At the r2SCAN meta-GGA level, Y2GeAs in #63 shows a bulk modulus of 81 GPa.
At the r²SCAN+U level, AlCrO4 in #65 shows a bulk modulus of 221 GPa.
According to r2SCAN meta-GGA, Nb6IrAu in #200 has a bulk modulus of 214 GPa.
At the r²SCAN+rVV10 level, C2H6Br2SSe in #14 shows a bulk modulus of 12 GPa.
At the r²SCAN+rVV10 level, As2S3O12 in P21/c shows a bulk modulus of 24 GPa.
According to r2SCAN meta-GGA, K2BaS12O12 in #13 has a bulk modulus of 15 GPa.
According to r2SCAN meta-GGA, Rh3Pt3Sn2 in #47 has a bulk modulus of 224 GPa.
According to r2SCAN meta-GGA, BaIn2O4 in #227 has a bulk modulus of 121 GPa.
According to r²SCAN+rVV10, SrLa5Sb6 in #12 has a bulk modulus of 53 GPa.
At the r²SCAN+rVV10 level, C8H8Cl2N4 in #2 shows a bulk modulus of 13 GPa.
According to r²SCAN+rVV10, Ba4GaAs4 in #137 has a bulk modulus of 40 GPa.
At the r2SCAN meta-GGA level, Hf2Cr4Al3C3 in #15 shows a bulk modulus of 151 GPa.